Computed values

Formula; Space group; Theory; Remark; E_f [eV atom⁻¹]
RuMoWV; F-43m; MS2; -; -0.08
BaAs₂; P2₁/m; MACE-MPA-0 (machine-learned potential); doubtful: it relaxed to a cell whose proportions differ from the given one's by over 8%; -0.76
ScHfB₄; P6/mmm; PET-OMAD-S (machine-learned potential); -; -0.99
RuNb₃; P4/mmm; SCAN+rVV10; -; -0.28